HSE06 ΔSCF on r2SCAN geometries predicts that an In atom (with a share of the trapped electrons; neighbours O at 2.07, 2.15, 2.25 and 2.50 Å; nearest metal In at 2.86 Å; 2.55 Å from the defect) at interstitial H (charge -1; as a hydroxyl; nearest metals Zn at 2.5 Å, Zn at 2.5 Å, In at 2.6 Å, Ga at 2.7 Å and Ga at 2.9 Å) in amorphous InGaZnO4 of low density (5.53 g/cm³) (remark: not checked against measurements; a learned potential made the glass; metals trap two of the electrons, and in HSE06 such forms are almost never as stable as charge +1; without the cell's charged background, about 0.2 eV higher per unit of positive charge) has a core-level In 3d binding-energy shift (relative to its element's mean in the defect-free film) of 0.00 eV.